Computed values

- Cu₄O₃(O₂) [#15]: r²SCANh r2SCANh band gap 2.00 eV, difference between the direct and fundamental band gaps (r2SCANh) 0.11 eV
- FeVO₃ [#148]: r²SCANh r2SCANh band gap 1.02 eV, difference between the direct and fundamental band gaps (r2SCANh) 0.23 eV
- Sr₂CrTiO₆ [#225]: r²SCANh r2SCANh band gap 0.97 eV, difference between the direct and fundamental band gaps (r2SCANh) 0.00 eV
- Li₂NiMn₂AlO₈ [#12]: r²SCANh r2SCANh band gap 1.56 eV, difference between the direct and fundamental band gaps (r2SCANh) 0.27 eV
- Ba₂CrRuO₆ [#166]: r²SCANh r2SCANh band gap 1.71 eV, difference between the direct and fundamental band gaps (r2SCANh) 0.00 eV
- SmCrS₃ [#62]: r²SCANh (remark: 4f levels left out) r2SCANh band gap 1.15 eV, difference between the direct and fundamental band gaps (r2SCANh) 0.00 eV
- La₂FeRhO₆ [#14]: r²SCANh r2SCANh band gap 2.27 eV, difference between the direct and fundamental band gaps (r2SCANh) 0.09 eV
- Fe₉O₁₄ [#2]: r²SCANh r2SCANh band gap 1.08 eV, difference between the direct and fundamental band gaps (r2SCANh) 0.04 eV
- Ca2MgMn2O2N2 [I4/mmm]: r²SCANh r2SCANh band gap 1.88 eV, difference between the direct and fundamental band gaps (r2SCANh) 0.17 eV
- Sr2MgMn2P2O2 [I4/mmm]: r²SCANh r2SCANh band gap 1.69 eV, difference between the direct and fundamental band gaps (r2SCANh) 0.02 eV
- MnFeF₆ [#15]: r²SCANh r2SCANh band gap 2.08 eV